{"compound": "O vacancy in an Mo(110)/monoclinic HfO2(010)/Mo(110) stack", "system": "6.7 Å from the electrode's outer plane at interface 1, in the monoclinic HfO2, at a site bonded to 4 Hf, 9.4×10¹³ per cm²", "method": "DFT-HSE06", "remark": "one site in one model", "charge state adopted at the electrode's Fermi energy [e]": 0.00, "defect-to-electrode electron transfer (Bader charge analysis)": 0.00, "shortest Hf-Hf distance across the vacancy [Å]": 3.38}
{"compound": "La replacing Si in the TaN(001) / a-SiO2 / TaN(001) stack with 4.0 O atoms per nm² in excess", "system": "9.6 Å from the electrode's outer plane at interface 1, in the amorphous SiO2, at a site bonded to 4 O, 8.0×10¹³ per cm²", "method": "DFT-HSE06", "remark": "one site in one model; the defect moves or rebonds away from this site", "charge state adopted at the electrode's Fermi energy [e]": -1, "defect-to-electrode electron transfer (Bader charge analysis)": -0.43, "shortest bond distance from the La atom, to a neighboring O [Å]": 2.150, "Bader partial charge of La [e]": 2.27}